{"compound": "YAgTe2", "space_group": "P-421m", "method": "r²SCAN", "calculated density [g/cc]": 6.27, "decomposition energy (negative if stable) [meV/atom]": 5, "cohesive energy Ec [eV atom⁻¹]": 3.98, "experiment": "density = 6.45 g/cm³ (tetragonal, AgGdTe2 type, X-ray)"}